Computed values

According to r2SCAN+rVV10, TiW (100) [bcc (100)]/Nb3Si (100) has a work of separation W_sep of 4.43 J m⁻², a shortest nearest-neighbor distance across the interface of 2.47 Å and a contact potential difference Φ(TiW) − Φ(Nb3Si) of 0.07 eV.
According to r2SCAN+rVV10, Im-3 IrP3(110) on C2/m MgMoO4(110) has a work of separation W_sep of 0.65 J m⁻², a shortest nearest-neighbor distance across the interface of 2.15 Å and an interface dipole (ID) of 0.55 eV.
According to r2SCAN+rVV10, InGaSb2 (100) [zincblende (110)]/SnTe (110) has a work of separation W_sep of 0.77 J m⁻², a shortest nearest-neighbor distance across the interface of 2.91 Å and an interface dipole (ID) of -0.04 eV.
According to r2SCAN+rVV10, Nb2B3 (010)/Cu3PSe4 (110) (remark: this method failed a lab check: work of separation) has a work of separation W_sep of 2.63 J m⁻².
According to r2SCAN+rVV10, TlCl (110)/La2SiO5 (010) has a work of separation W_sep of 0.79 J m⁻², a shortest nearest-neighbor distance across the interface of 2.42 Å and an interface dipole (ID) of 0.30 eV.
According to r2SCAN+rVV10, AgAlSe2 (103)/La2SiO5 (010) has a work of separation W_sep of 1.07 J m⁻², a shortest nearest-neighbor distance across the interface of 1.75 Å and an interface dipole (ID) of 1.64 eV.
At the r2SCAN+rVV10 level, MoP (10-11)/As2S3 (010) (remark: this method failed a lab check: work of separation) shows a work of separation W_sep of 1.57 J m⁻².
According to r2SCAN+rVV10, Cm ScAl3N4(010) [wurtzite (11-20)] on F-43m GaAs(110) has a work of separation W_sep of 1.08 J m⁻², a shortest nearest-neighbor distance across the interface of 1.91 Å and an interface dipole (ID) of -1.31 eV.